{"formula": "rhombohedral Mg2HfGeO6", "sg": "R3", "case": "pressurized to 4 GPa", "xc": "hybrid DFT (HSE06)", "theoretical Eg [eV]": 6.42}
{"formula": "rhombohedral Sc2O3", "sg": "R-3c", "case": "ε = -3% along [1-100], all other strain components zero", "xc": "rev-vdW-DF2", "theoretical Eg [eV]": 4.24, "experiment": "unstrained Sc2O3 (Ia-3): band gap 6.0 eV (approximate)"}
{"formula": "trigonal GaAlPAs", "sg": "P3m1", "case": "-1% (0001) biaxial strain", "xc": "DFT (LDA)", "theoretical Eg [eV]": 1.00}
{"formula": "tetragonal IrCu2Al", "sg": "P4/mmm", "xc": "DFT (PBE)", "theoretical Eg [eV]": 0.00}
{"formula": "stage-1 RbC8", "case": "-0.75% uniaxial strain parallel to [010]", "xc": "PBE+D3", "theoretical Eg [eV]": 0.00, "experiment": "unstrained RbC8 (Fddd): band gap 0 eV (a metal, no gap)"}
{"formula": "tetragonal Sr2ZrTiO6", "sg": "I4/m", "case": "pressurized to 6 GPa", "xc": "hybrid DFT (HSE06)", "theoretical Eg [eV]": 4.40}
{"formula": "Ba2LaTaO6", "sg": "C2/m", "case": "+1% biaxial strain in the (001) plane", "xc": "RPBE", "theoretical Eg [eV]": 3.68}
{"formula": "baddeleyite-type TiO2", "xc": "hybrid DFT (HSE06)", "theoretical Eg [eV]": 3.71, "experiment": "TiO2 (anatase, I41/amd): band gap 3.2 eV"}